Crystal; System; Functional; Remark; Result
(111)-oriented TiN with O on every N site of the next growth layer and H attached to one of every three such O atoms; "C atom (bonded to 3 H and Ga; one of 3 alike) of intact adsorbed GaMe3, coverage 1.08 per nm²"; RPBE ΔSCF on r2SCAN+rVV10 geometries; "its lab check passed, but had no case like this; an idealized termination; the hole is probably overscreened in this small cell"; C 1s binding energy (referenced to the Fermi level, calibrated to one measured line) 284.12 eV
surface reaction Ru(OH)* + H* → Ru* + H2O* on the Al-terminated RuAl(100) surface; -; optB88-vdW//rev-vdW-DF2; "the same calculation in rev-vdW-DF2 missed its lab check; a lower path, on which other bonds change too, may exist"; transition-state energy relative to the separately adsorbed reactants 1.32 eV